Computed values

1. β-Ga2O3 (space group C2/m), As on O's site, charge -1, on the O site with 3 Ga at 1.84 to 1.94 Å, atom: Ga with 3 O at 1.85 to 1.87 Å and 1 As at 2.25 Å, 2.2 Å from the defect: r²SCAN ΔSCF (remark: such values missed their lab check, which had only other elements) Ga 2p core-level shift relative to the same site in the perfect crystal -0.72 eV, Ga 2p core-level shift with respect to the site-averaged pristine bulk value -0.67 eV, initial-state component of the gallium 2p XPS chemical shift, referenced to the same crystallographic site in the defect-free host -0.25 eV, screening contribution to the Ga 2p binding-energy shift with respect to the corresponding site in the pristine crystal -0.47 eV